Calculated properties

- La2AsTe (P4/mmm): r2SCAN meta-GGA volume 32.0 Å³/atom
- In3PtLa (I4mm), -1% (001) biaxial strain: r2SCAN+D3(BJ)-ATM+SOC volume 24.4 Å³/atom
- Sr2TeBr2 (R-3m): DFT-LDA volume 34.4 Å³/atom
- WMo2CoRu (Fmm2): r2SCAN+rVV10 volume 14.2 Å³/atom